First-principles data

compound; space group; method; bulk elastic modulus [GPa]
tetragonal In5AlAs6; P-4m2, No. 115; GGA-PBEsol; 58